Calculated properties

## LiBrO3 (Pnma)
G0W0 with the Bethe-Salpeter equation (from r2SCAN) results
remark: estimated for the indirect exciton, with the direct one at 5.47 eV
calculated optical band gap (G0W0-BSE): 5.32 eV

## YTh2SiN5 (Pna2_1)
G0W0 with the Bethe-Salpeter equation (from r2SCAN) results
calculated optical band gap (G0W0-BSE): 2.82 eV
lowest direct exciton energy (G0W0+BSE): 2.83 eV
calculated excitonic binding energy entering the optical bandgap: 0.16 eV

## alpha-titanium nitride bromide (Pmmn)
G0W0 with the Wannier-Mott model (from r2SCAN) results
remark: with the Wannier-Mott model standing in for that equation
calculated optical band gap (G0W0-BSE): 1.46 eV

## Sr2BN2Cl (Pnma)
G0W0 with the Bethe-Salpeter equation (from r2SCAN) results
remark: estimated for the indirect exciton, with the direct one at 4.29 eV
calculated optical band gap (G0W0-BSE): 4.12 eV

## Na2ZrBr6 (P21/c)
G0W0 with the Bethe-Salpeter equation (from r2SCAN) results
calculated optical band gap (G0W0-BSE): 3.64 eV
lowest direct exciton energy (G0W0+BSE): 3.68 eV
calculated excitonic binding energy entering the optical bandgap: 1.50 eV

## magnesium fluorosilicate (MgSiF6) (Fm-3m)
G0W0 with the Bethe-Salpeter equation (from r2SCAN) results
calculated optical band gap (G0W0-BSE): 11.37 eV
lowest direct exciton energy (G0W0+BSE): 11.37 eV
calculated excitonic binding energy entering the optical bandgap: 1.96 eV

## ordered Li2Zr0.5Ti0.5O3 (C2)
G0W0 with the Bethe-Salpeter equation (from r2SCAN) results
calculated optical band gap (G0W0-BSE): 4.59 eV
lowest direct exciton energy (G0W0+BSE): 4.59 eV
calculated excitonic binding energy entering the optical bandgap: 0.64 eV

## aluminium phosphate (AlPO4) (I-4)
G0W0 with the Bethe-Salpeter equation (from r2SCAN) results
calculated optical band gap (G0W0-BSE): 8.30 eV
lowest direct exciton energy (G0W0+BSE): 8.30 eV
calculated excitonic binding energy entering the optical bandgap: 1.47 eV
experiment: AlPO4 (phase not stated): optical gap = 8.1 eV